Computed values

At the r²SCAN + harmonic transition-state theory level, a threefold-coordinated Si with two O and one Si neighbours and an unpaired dangling bond, near the SiO2/Si(110) interface (1.4 Å into the amorphous SiO2 from interface 1, total charge 0, reaction: Si• + HF → Si-F + H) (remark: one path at one site in one model; the released atom ends up bonded, not free; more than one step, with one saddle converged; only H's modes are counted, with one too many at the saddle; no tunnelling; not checked against measurements) shows a kinetic isotope effect on the forward rate, hydrogen over deuterium (at 125 °C) of 1.1, a kinetic isotope effect on the forward rate, hydrogen over deuterium (at 400 °C) of 1.1, a kinetic isotope effect on the reverse rate, hydrogen over deuterium (at 125 °C) of 0.4 and a kinetic isotope effect on the reverse rate, hydrogen over deuterium (at 400 °C) of 0.6.
At the r²SCAN + harmonic transition-state theory level, an O vacancy near the interface of amorphous Al2O3 on amorphous InGaZn4O7 (1.4 Å into the amorphous InGaZn4O7 from interface 2, total charge +2, reaction: H in the O vacancy + H on a nearby anion → the vacancy + H2) (remark: one path at one site in one model; only H's modes are counted; no tunnelling; not checked against measurements) shows a kinetic isotope effect on the forward rate, hydrogen over deuterium (at 125 °C) of 4.0, a kinetic isotope effect on the forward rate, hydrogen over deuterium (at 400 °C) of 2.4, a kinetic isotope effect on the reverse rate, hydrogen over deuterium (at 125 °C) of 2.5 and a kinetic isotope effect on the reverse rate, hydrogen over deuterium (at 400 °C) of 2.2.
At the r²SCAN + harmonic transition-state theory level, an unsaturated bond on a Ga atom bonded to three N atoms, close to the interface of Si3N4 on the polar faces of GaN (0.6 Å into the GaN from interface 1, the Ga face, (0001), of GaN against Si3N4, total charge 0, reaction: Ga-H → bare Ga + H on a nearby anion) (remark: one path at one site in one model; only H's modes are counted; no tunnelling; not checked against measurements) shows a kinetic isotope effect on the forward rate, hydrogen over deuterium (at 125 °C) of 2.0, a kinetic isotope effect on the forward rate, hydrogen over deuterium (at 400 °C) of 1.7, a kinetic isotope effect on the reverse rate, hydrogen over deuterium (at 125 °C) of 4.0 and a kinetic isotope effect on the reverse rate, hydrogen over deuterium (at 400 °C) of 2.3.
According to r²SCAN + harmonic transition-state theory, a near-interface As dangling-bond trap with Al, Ga and In back bonds (one of each) for Al2O3 on As-terminated In0.5Ga0.5As(001) (1.0 Å into the In0.5Ga0.5As from interface 2, the lower As-terminated (001) face of In0.5Ga0.5As against Al2O3, total charge 0, reaction: As-H → bare As + H in a nearby bond) (remark: one path at one site in one model; the bonds that change differ from those named; only H's modes are counted; no tunnelling; not checked against measurements) has a kinetic isotope effect on the forward rate, hydrogen over deuterium (at 125 °C) of 2.9 and a kinetic isotope effect on the forward rate, hydrogen over deuterium (at 400 °C) of 2.0.
At the r²SCAN + harmonic transition-state theory level, O vacancy in the vicinity of the a-In3GaZn2O8/a-Al2O3 interface (1.3 Å into the amorphous In3GaZn2O8 from interface 1, total charge +2, reaction: H in the O vacancy + H on a nearby anion → the vacancy + H2) (remark: one path at one site in one model; only H's modes are counted; no tunnelling; not checked against measurements) shows a kinetic isotope effect on the forward rate, hydrogen over deuterium (at 125 °C) of 1.9, a kinetic isotope effect on the forward rate, hydrogen over deuterium (at 400 °C) of 1.5, a kinetic isotope effect on the reverse rate, hydrogen over deuterium (at 125 °C) of 1.8 and a kinetic isotope effect on the reverse rate, hydrogen over deuterium (at 400 °C) of 1.8.
At the r²SCAN + harmonic transition-state theory level, regular O atom near the a-HfO2/a-InGa3Zn2O8 interface (2.5 Å into the amorphous InGa3Zn2O8 from interface 1, total charge +1, reaction: O-H → H on another O, sought towards the channel's middle) (remark: one path at one site in one model; only H's modes are counted; no tunnelling; not checked against measurements) shows a kinetic isotope effect on the forward rate, hydrogen over deuterium (at 125 °C) of 3.6, a kinetic isotope effect on the forward rate, hydrogen over deuterium (at 400 °C) of 2.3, a kinetic isotope effect on the reverse rate, hydrogen over deuterium (at 125 °C) of 3.4 and a kinetic isotope effect on the reverse rate, hydrogen over deuterium (at 400 °C) of 2.2.
According to r²SCAN + harmonic transition-state theory, a Si dangling bond backed by two C and one N near the nitrided SiO2/4H-SiC(11-20) interface (0.6 Å into the 4H-SiC from interface 2, total charge 0, reaction: Si• + H2O → Si-OH + H) (remark: one path at one site in one model; the bonds that change differ from those named; an end point may not be fully relaxed; the reactants have a lower arrangement; only H's modes are counted; no tunnelling; not checked against measurements) has a kinetic isotope effect on the forward rate, hydrogen over deuterium (at 125 °C) of 4.9 and a kinetic isotope effect on the forward rate, hydrogen over deuterium (at 400 °C) of 2.7.
At the r²SCAN + harmonic transition-state theory level, a silicon dangling bond backed by two Si and one Ge near the interface of HfO2/SiO2 on Si0.75Ge0.25(001) biaxially strained to Si (0.4 Å into the Si0.75Ge0.25 from interface 1, the upper (001) face of Si0.75Ge0.25 against SiO2, total charge 0, reaction: Si-H → H in one of that atom's back bonds) (remark: one path at one site in one model; only H's modes are counted; no tunnelling; the same calculation in HSE06 missed its lab check) shows a kinetic isotope effect on the forward rate, hydrogen over deuterium (at 125 °C) of 1.7, a kinetic isotope effect on the forward rate, hydrogen over deuterium (at 400 °C) of 1.5, a kinetic isotope effect on the reverse rate, hydrogen over deuterium (at 125 °C) of 1.4 and a kinetic isotope effect on the reverse rate, hydrogen over deuterium (at 400 °C) of 1.4.